DFT results

## Ni(C2H2N3)(H2O)5⁺ (aq), octahedral, triplet, ligand bound by 1 ring N; ligand, in any protonation state: 1,2,3-triazole
B3LYP-D4/C-PCM with 12 explicit outer waters results
average distance between Ni and the coordinating ring N of the ligand: 2.045 Å
d_avg(Ni–OH₂): 2.118 Å
nHB donated to outer-shell waters: 8
number of H-bonds accepted by the solute from the outer waters: 6

## clean ruthenium (0001) surface, bis(ethylcyclopentadienyl)ruthenium adsorbed on a full inhibitor layer of trimethoxy(propyl)silane (bound by Si(nPr)(OMe)3 → SiC6H15O3* + ½ H2; 1.9 per nm²), less one molecule per cell,, surface cell area 1.57 nm²
optB88-vdW//r²SCAN+rVV10 results
remark: not checked against measurements
adsorption energy for molecular (undissociated) adsorption, negative if favorable: -1.13 eV

## InGaZnO4 (amorphous, quench rate = 3 K/ps), Zn atom (bonded to 4 O at 1.94 to 2.05 Å), quenched structure 8, no defects
r2SCAN results
remark: such values missed their lab check; a learned potential made the glass
electric quadrupole interaction constant C_Q(⁶⁷Zn): 18.8 MHz
electric-field-gradient (EFG) asymmetry η: 0.58

## interstitial Mo solute atom in hydrogenated amorphous silicon carbonitride SiCN:H (39% H), Fermi energy at midgap
r2SCAN results
remark: not checked against measurements; the glass is a bond-switching model; no lower charge was tried
lowest-energy charge state: 0.00 e